Mo(110), with half a layer of O in threefold hollows (2×1), O atom (in CHO2; bonded to C, and to Mo of the surface; accepting an H bond from O) of reacted HCOOH (split into CHO2 (on Mo) and H (on O)), coverage 0.89 per nm² / r²SCAN ΔSCF on r²SCAN+rVV10 geometries (remark: other products may be lower) / O 1s core-level binding energy relative to EF (calibrated against one experimental peak) 532.16 eV
gaseous Ge(OAc)2, name: bis(acetato)germanium / PBE0-D3(BJ)//ωB97X-D3(BJ) (remark: not checked against measurements) / ionization energy without geometry relaxation 9.22 eV / adiabatic ionization potential 8.53 eV / adiabatic electron affinity (AEA) for forming the rearranged anion 0.74 eV / VDE of the rearranged anion 1.93 eV
indium vacancy with 3 incorporated hydrogen atoms near the interface of amorphous Al₂O₃ on amorphous In₃GaZn₂O₈, 2.3 Å into the amorphous In3GaZn2O8 from interface 1 / r2SCAN (remark: one site in one model; includes a wider rearrangement of the stack; not checked against measurements) / binding energy relative to 3 separated H interstitials 5.3 Å deep in amorphous In₃GaZn₂O₈ (positive for binding), with the Fermi level at the a-In₃GaZn₂O₈ VBM -1.36 eV / EB (bound if positive) relative to 3 separate interstitial H atoms at 5.3 Å in a-In₃GaZn₂O₈, for EF = E_CBM(a-In₃GaZn₂O₈) 1.27 eV
an isolated pair of neutral Ar and Zn atoms, lowest electronic state found, relative to the separate atoms / scalar-relativistic LDA (remark: not checked against measurements) / interaction energy at a separation of 1.8 Å 3.539 eV / interaction energy at a separation of 2 Å 1.815 eV / interaction energy at a separation of 2.2 Å 0.938 eV / interaction energy at a separation of 2.4 Å 0.466 eV / interaction energy at a separation of 2.6 Å 0.208 eV / interaction energy at a separation of 2.8 Å 0.070 eV
gas-phase ion-pair formation e⁻ + GaCl(OEt) → Ga(OEt)⁺ + Cl⁻ + e⁻ / ωB97M-V//ωB97X-D3(BJ) (remark: not checked against measurements) / 0 K thermochemical limit for the reaction 7.31 eV
beta-trisilicon tetranitride (#176), C(Si)–Hᵢ pair, charge -1 / r2SCAN / 2-atom average of the N net atomic charge (Bader) at 5.2 Å from the defect center -2.32 e / net atomic charge from Bader analysis for one N atom 5.5 Å from the center of the defect -2.32 e
ring scission of cyclo[CCCHCHCH]* giving the open chain CHCHCHCC* on Si-terminated NbSi₂(101̄2) / harmonic transition-state theory on r²SCAN+rVV10//rev-vdW-DF2 (remark: the same calculation in rev-vdW-DF2 missed its lab check on barriers) / log10 kb(300 °C) in s⁻¹, backward reaction -3.6
freestanding (001)-oriented film of θ-phase Al₂O₃ (C2/m, 6 cation layers thick), indexed on a 11.8 × 2.9 × 5.6 Å cell, 2×1 cell, with 1 NH3 taken up on each face per 34 Å² cell / r²SCAN+rVV10 (remark: the same calculation in HSE06 missed its lab check; sensitive to the arrangement of H; the k-mesh can miss a band edge) / ionization energy (IE) from the bulk VBM to the mean vacuum level of the two faces 7.03 eV
the Ti-terminated C49 TiSi2(010) / 4 atomic planes of hcp Ru(0001) / Ti-terminated C49 TiSi2(010) junction, listed from the bottom up, matched at 6:12:6 surface cells, strained by up to 2.4%, each crystal's close-packed rows turned from the last one's by 13° then 13° / LAK + Landauer transport (remark: the same calculation in r2SCAN missed its lab check on sharp joins of pure metals; an idealized interface) / resistance–area product (RA) 11.7 fΩ m² / mean electron reflectance 71.8 % / Landauer conductance per unit cross-sectional area 0.06107 ×10¹⁵ S/m²
reaction Ru(acac)2(CO)2* → Ru(acac)2(CO)* + CO* on Ru(0001) precovered with 12.6 Si per nm², 1.59 nm² cell, acac: acetylacetonate / optB88-vdW//rev-vdW-DF2 (remark: the same calculation in rev-vdW-DF2 missed its lab check on clean surfaces' barriers; the layer has a lower arrangement that the search missed; the search may have missed a lower arrangement of the layer; DFT didn't follow the whole path) / ETS relative to the gas-phase reactant -0.18 eV
Si/Ce co-doped tetragonal HfO₂ (P42/nmc) with 6.25% Si and 6.25% Ce on the cation sites, stress-free, one quasi-random Hf28Si2Ce2O64 cell / r²SCAN+rVV10 (remark: the tetragonal cell is distorted, and is tetragonal only on average) / theoretical density 9.830 g/cc
BAs (F-43m), Si on As's site at the coherent twin boundary on (111), a rotation twin, charge -1, relative to its site in the bulk on the polar fault's lower-energy side / HSE06 on r²SCAN geometries (VASP) (remark: not checked against measurements; uncertain by about 0.005 eV from the potential step across the fault) / relative energy of the site with local hexagonal stacking 1.1 Å from the fault midplane on the cation-face side 0.006 eV / site energy at 1.7 Å from the fault center toward the anion face (cubic stacking) 0.022 eV / site energy at 3.8 Å from the fault center toward the cation face (cubic stacking) -0.008 eV